First-principles data

compound	system	method	ratio of the Eckart tunneling-corrected to the uncorrected rate constant for the highest TS at 100 °C	ratio of the Eckart tunneling-corrected to the uncorrected rate constant for the highest TS at 200 °C	ratio of the Eckart tunneling-corrected to the uncorrected rate constant for the highest TS at 300 °C	ratio of the Eckart tunneling-corrected to the uncorrected rate constant for the highest TS at 400 °C
gas-phase reaction MoOF4 + SiH3NHSiH3 → MoO(N(SiH3)2)F3 + HF	second reactant: a molecular model of an imide bridge; surface modeled: silicon nitride	ωB97M-V//ωB97X-D3(BJ) (ωB97X-V for some structures)	1.4	1.3	1.2	1.1